First-principles data

PET-OMat-S (machine-learned potential) gives the Si_Ge^{0} defect in La6SiGe2Se3 in C2/m (36-atom cell, from the pure elements) an energy of formation of 0.44 eV.